Q: What does HSE06+BSE give for Ba2Nb2O7 (C2/m)?
A: The lowest direct exciton binding energy is 1.685 eV, the photon energy of the first optically allowed exciton resonance is 4.424 eV and the refractive index at 589 nm including excitonic effects is 1.905.

Task: estimate the r2SCAN result for MoPt2-type VPt2 (Immm) (biaxially strained by -2.25% in the (010) plane, cell otherwise fixed).
Answer: minimum optical phonon frequency ω_min at the Γ point (imaginary modes negative) 116.9 cm^-1

Q: What does WC give for Sb3GaAlN5 (R3m) (remark: doubtful: it includes the strain energy of another functional's geometry)?
A: The E_form is 0.0 eV per atom.

Q: What does HSE03 give for Sc6SiGeC2 (Fm-3m) ((001)-plane biaxial strain: +1.6%) (remark: without LO-TO splitting)?
A: The highest-frequency Γ mode without LO–TO splitting is 609 cm^-1.